Computed values

DFT (r2SCAN) gives O at the Σ5 (310)[001] symmetric tilt grain boundary in fcc Rh (most stable interstitial site, one solute atom per 0.91 nm²) (remark: this method missed its lab check) a segregation energy from an interstitial site in bulk Rh (negative if bound) of -1.35 eV.